Calculated properties

Task: estimate the r2SCAN, for the best-conducting or the mean polarisation result for ZrSiO [P4/nmm].
Answer: lowest plasmon energy for the electric field along the most conductive direction or averaged over directions 1.64 eV

Task: estimate the r2SCAN, for the best-conducting or the mean polarisation result for intermetallic SrCuGa [P6̄m2] (remark: above a zero of ε1 at 3.37 eV that is too damped to count).
Answer: lowest plasmon energy for the electric field along the most conductive direction or averaged over directions 10.72 eV